formula & system & functional & remark & estimated residual outward kinetic energy of HfCl$_2$(OH)$_2$ after escape, for a recoil energy of 14.97 eV [eV] & estimated residual outward kinetic energy of HfCl$_2$(OH)$_2$ after escape, for a recoil energy of 15.79 eV [eV] & estimated residual outward kinetic energy of HfCl$_2$(OH)$_2$ after escape, for a recoil energy of 21.43 eV [eV] & estimated residual outward kinetic energy of HfCl$_2$(OH)$_2$ after escape, for a recoil energy of 29.68 eV [eV] \\
\hline
amorphous HfO$_2$ initially with 6.7 OH per nm², after 3.3 per nm² of the OH were replaced with Cl & recoil ejection of HfCl from the surface, HfCl (bridging ligands included) kicked normal to and out of the surface, 5 Hf-O, 1 Hf-Cl and 1 Cl-Hf bonds to the surface, Hf lying 3.39 Å below the top atom, 1.19 nm² lateral cell, 0 K & r2SCAN molecular dynamics & not checked against measurements; a learned potential made the glass & 0.89 & 1.09 & 4.91 & 9.19 \\